Simulation summary

KNbO(SeO3)2 (Cmc2_1) | r2SCAN+rVV10 | number of electrons in occupied 2p states per O atom: 4.9 | mean energy of the filled oxygen 2p states measured from the valence band edge: -2.48 eV
Mg2PdPt6 (P4_2/mnm) | r²SCAN | number of electrons in occupied 4d states per Pd atom: 9.4 | E_F-referenced center of mass of the occupied Pd 4d partial DOS: -2.80 eV | number of electrons in occupied 5d states per Pt atom: 9.1 | E_F-referenced center of mass of the occupied Pt 5d partial DOS: -3.15 eV
CoTaNbO6 (P4_2nm) | r2SCAN+U | number of electrons in occupied 2p states per O atom: 4.9 | mean energy of the filled oxygen 2p states measured from the valence band edge: -3.00 eV
Cr4PtGa17 (F-43m) | r²SCAN | number of electrons in occupied 4p states per Ga atom: 2.0 | E_F-referenced center of mass of the occupied Ga 4p partial DOS: -3.82 eV
C8H9NO6 (Pc) | r2SCAN+rVV10 | number of electrons in occupied 2p states per N atom: 3.5 | mean energy of the filled nitrogen 2p states measured from the valence band edge: -6.64 eV
Ba2Te3O10 (C2/m) | r²SCAN | number of electrons in occupied 5p states per Ba atom: 5.9 | mean energy of the filled barium 5p states measured from the valence band edge: -11.71 eV | number of electrons in occupied 5s states per Te atom: 1.0 | mean energy of the filled tellurium 5s states measured from the valence band edge: -10.21 eV | number of electrons in occupied 5p states per Te atom: 1.4 | mean energy of the filled tellurium 5p states measured from the valence band edge: -6.45 eV
Zr2TiIr3 (Immm) | r²SCAN | number of electrons in occupied 4d states per Zr atom: 3.0 | E_F-referenced center of mass of the occupied Zr 4d partial DOS: -2.74 eV | number of electrons in occupied 3d states per Ti atom: 2.8 | E_F-referenced center of mass of the occupied Ti 3d partial DOS: -2.99 eV | number of electrons in occupied 5d states per Ir atom: 8.0 | E_F-referenced center of mass of the occupied Ir 5d partial DOS: -3.21 eV
K2RuONI5 (Pnma) | r2SCAN+rVV10 | number of electrons in occupied 3p states per K atom: 6.0 | mean energy of the filled potassium 3p states measured from the valence band edge: -13.10 eV | number of electrons in occupied 4d states per Ru atom: 6.8 | mean energy of the filled ruthenium 4d states measured from the valence band edge: -2.52 eV | number of electrons in occupied 2p states per O atom: 3.9 | mean energy of the filled oxygen 2p states measured from the valence band edge: -7.27 eV
SrCaAl (C2/m) | r²SCAN | number of electrons in occupied 3p states per Al atom: 3.1 | E_F-referenced center of mass of the occupied Al 3p partial DOS: -1.45 eV
RhPt5Zn4 (P4/mmm) | r²SCAN | number of electrons in occupied 4d states per Rh atom: 8.2 | E_F-referenced center of mass of the occupied Rh 4d partial DOS: -2.73 eV | number of electrons in occupied 5d states per Pt atom: 9.2 | E_F-referenced center of mass of the occupied Pt 5d partial DOS: -3.42 eV | number of electrons in occupied 3d states per Zn atom: 10 | E_F-referenced center of mass of the occupied Zn 3d partial DOS: -7.40 eV
Pd2Pt2Au3 (C2/m) | r²SCAN | number of electrons in occupied 4d states per Pd atom: 9.3 | E_F-referenced center of mass of the occupied Pd 4d partial DOS: -2.30 eV | number of electrons in occupied 5d states per Pt atom: 9.1 | E_F-referenced center of mass of the occupied Pt 5d partial DOS: -2.65 eV | number of electrons in occupied 5d states per Au atom: 9.7 | E_F-referenced center of mass of the occupied Au 5d partial DOS: -4.11 eV
CdPaCl6 (R-3) | r2SCAN+rVV10 | number of electrons in occupied 4d states per Cd atom: 10 | mean energy of the filled cadmium 4d states measured from the valence band edge: -9.26 eV | number of electrons in occupied 6d states per Pa atom: 2.1 | number of electrons in occupied 5f states per Pa atom: 1.8 | mean energy of the filled protactinium 5f states measured from the valence band edge: -1.51 eV | number of electrons in occupied 3p states per Cl atom: 5.4